Calculations on the gallium aluminum carbide GaAl₂C in P6₃/mmc with r2SCAN meta-GGA yield a calculated band gap of 0.00 eV.

With r2SCAN meta-GGA, we obtain for the magnesium aluminum telluride Mg₁₅AlTe₁₆ in C2/m a total magnetic moment per atom of 0.00 Bohr magnetons per atom.

Calculations on the barium lanthanum scandium oxide BaLaScO₄ in Pnma with r2SCAN meta-GGA yield an average electron effective mass of 0.81 m_e.

With r2SCAN+rVV10, we obtain for AgAlI4 in P-42c a cell volume per atom of 39.1 Å^3/atom.

With r2SCAN meta-GGA, we obtain for the (0001) surface of TaIr3Au2 in P-3m1 a specific surface energy of 0.89 J m-2.

With r2SCAN meta-GGA, we obtain for Ga₃₆AsN₃₅ in P3m1 an enthalpy of formation of -0.61 eV per atom.

With HSE06 with spin-orbit coupling where it matters, at 300 K, we obtain for the lanthanum aluminum nitride LaAlN₂ in P4/nmm a m*_DOS,h (HSE06) of 5.07 m_e.

With r2SCAN meta-GGA, we obtain for the (001) In₂BiO₃F₃ surface in P1̄ an IP of 4.93 eV.